Computed values

Q: What does r2SCAN meta-GGA give for an extra Be atom in amorphous Ru50Zr50 (relaxed from the largest voids, mean over sites) (remark: a learned potential made the glass)?
A: The Be magnetic moment at the energy minimum is 0 μB and the relaxed NN distance around Be is 2.25 Å.